Q: What does transition-state theory on HSE06-D3(BJ)//r²SCAN+rVV10 give for butylphosphonic acid adsorbed on amorphous TiO2 with 4.1 OH per nm² (1.46 nm² cell, gas at 10 Pa) (remark: not checked against measurements; one patch of a glass that a learned potential made)?
A: The log10 of the equilibrium fractional coverage by the intact molecule at 250 °C, ignoring reactions is 0.0.

Task: estimate the transition-state theory on HSE06-D3(BJ)//r²SCAN+rVV10 result for SiH4 adsorbed on Si(100)-(2×1) with two Cl per dimer, one on each dimer atom (A = 1.18 nm², P = 10 Pa) (remark: not checked against measurements).
Answer: log10 of the equilibrium fractional coverage by the intact molecule at 250 °C, ignoring reactions -7.9

Task: estimate the transition-state theory on r²SCAN+rVV10 result for bis(acetylacetonato)dicarbonylruthenium adsorbed on pristine C54-TiSi₂(001) (A = 1.57 nm², P = 10 Pa) (remark: not checked against measurements; a lower, reacted state exists; includes a rearrangement of the surface; the adsorbed molecule has a nearly broken bond; the slab has a lower form).
Answer: log10 of the equilibrium fractional coverage by the intact molecule at 250 °C, ignoring reactions 0.0

Task: estimate the transition-state theory on r²SCAN+rVV10 result for GaCl3 adsorbed on a full inhibitor layer of butanethiol (bound by BuSH → C4H9S* + ½ H2; 5.9 per nm²), less one molecule per cell, on bare Mo(110) (1.54 nm² cell, gas at 10 Pa) (remark: not checked against measurements; with estimated vibrations).
Answer: log10 of the equilibrium fractional coverage by the intact molecule at 250 °C, ignoring reactions -9.4

Q: What does transition-state theory on rev-vdW-DF2//r²SCAN+rVV10 give for Mo(CO)6 adsorbed on hydroxylated monoclinic ZrO2(-111), with 4.5 bridging OH per nm² (1.33 nm² cell, gas at 10 Pa) (remark: not checked against measurements)?
A: The log10 of the equilibrium fractional coverage by the intact molecule at 250 °C, ignoring reactions is -9.0.

Q: What does transition-state theory on HSE06-D3(BJ)//r²SCAN+rVV10 give for tricarbonyl(2,3-dimethylbutadiene)ruthenium adsorbed on methylated amorphous SiO2 (a model of SiOCH), with 2.8 Si-CH3 and 1.4 OH per nm² (1.45 nm² cell, gas at 10 Pa) (remark: not checked against measurements; one patch of a glass that a learned potential made; the slab may have a lower form)?
A: The log10 of the equilibrium fractional coverage by the intact molecule at 250 °C, ignoring reactions is -8.2.

Q: What does transition-state theory on r²SCAN+rVV10 give for bis(cyclopentadienyl)dimethylhafnium adsorbed on native oxide of tungsten, modeled as amorphous WO₃ with 4.1 OH per nm² (A = 1.46 nm², P = 10 Pa) (remark: not checked against measurements; one patch of a glass that a learned potential made)?
A: The log10 of the equilibrium fractional coverage by the intact molecule at 250 °C, ignoring reactions is -5.7.

Task: estimate the transition-state theory on r²SCAN+rVV10 result for H2 adsorbed on a-Ta₂O₅ slab with 4.7 OH per nm² following Mo(CO)₆ → Mo(CO)₅(ads) + CO(g) (A = 1.27 nm², P = 10 Pa) (remark: not checked against measurements; one patch of a glass that a learned potential made; the slab has a lower form).
Answer: log10 of the equilibrium fractional coverage by the intact molecule at 250 °C, ignoring reactions -7.2

Task: estimate the transition-state theory on rev-vdW-DF2//r²SCAN+rVV10 result for tricarbonyl(trimethylenemethane)ruthenium adsorbed on a full inhibitor layer of butyltrihydroxysilane (bound by Si(nBu)(OH)3 + NH2* → SiC4H11O3* + NH3; 3.4 per nm²) on amorphous Si₃N₄, surface groups: 4.3 NH₂/nm² + 4.3 NH/nm² (A = 1.16 nm², P = 10 Pa) (remark: not checked against measurements; one patch of a glass that a learned potential made; the slab has a lower form; with estimated vibrations).
Answer: log10 of the equilibrium fractional coverage by the intact molecule at 250 °C, ignoring reactions -10.0

Task: estimate the transition-state theory on optB88-vdW//r²SCAN+rVV10 result for (benzene)(1,3-cyclohexadiene)ruthenium adsorbed on bare W(110) (1.13 nm² cell, gas at 10 Pa) (remark: not checked against measurements; crowded by its periodic images; the adsorbed molecule has a nearly broken bond).
Answer: log10 of the equilibrium fractional coverage by the intact molecule at 250 °C, ignoring reactions 0.0

Q: What does transition-state theory on rev-vdW-DF2//r²SCAN+rVV10 give for tricarbonyl(trimethylenemethane)ruthenium adsorbed on a full inhibitor layer of pyridine (bound by pyridine → C5H4N* + ½ H2; 4.5 per nm²) on clean (100) surface of TiN (A = 1.78 nm², P = 10 Pa) (remark: not checked against measurements; its electronic state is in doubt; with estimated vibrations)?
A: The log10 of the equilibrium fractional coverage by the intact molecule at 250 °C, ignoring reactions is -11.3.

Task: estimate the transition-state theory on optB88-vdW//r²SCAN+rVV10 result for MoO2Cl2 adsorbed on a full inhibitor layer of ethanol (bound by EtOH + OH* → C2H5O* + H2O; 5.4 per nm²) on amorphous Al2O3 with 7.2 OH per nm² (1.11 nm² cell, gas at 10 Pa) (remark: not checked against measurements; one patch of a glass that a learned potential made; the slab has a lower form; with estimated vibrations).
Answer: log10 of the equilibrium fractional coverage by the intact molecule at 400 °C, ignoring reactions -7.3